Computed values

According to r2SCAN+rVV10, a gain peak (mostly the O-H stretch of hydrogen-bonded OH bonded to Si) in the infrared difference spectrum (after less before, reacting groups only, field normal to the surface, 20 cm-1 line width) of the step O-H* + HfCp(NMe2)3 → O-Hf(NMe2)3* + CpH on α-cristobalite SiO2(101) with a single-silanol density of 4.9 nm⁻² (lateral cell size 1.6 nm²) (remark: such values missed their lab check in r2SCAN+rVV10; the product may have lower forms) has a ν̃_harm of 2592 cm⁻¹.